Simulation summary

PBEsol ΔSCF on r2SCAN+rVV10 geometries gives an O atom (in C5HF6O2; bonded to C, and to Hf of the surface; one of 2 alike) of reacted hexafluoroacetylacetone (enol) (split into C5HF6O2 (on Hf) and H (on O)) on fluorinated monoclinic HfO2(001), with 7.6 bridging F per nm² (coverage 0.95 per nm²) (remark: its lab check passed, but had no case like this; one of several forms of this termination; the surface is metastable, as it has a lower form; other products may be lower) a core-level O 1s binding energy (from the vacuum level of the adsorbate-free surface, calibrated to one measured line) of 537.87 eV and a core-level O 1s binding-energy shift (relative to the substrate's own line) of 1.35 eV.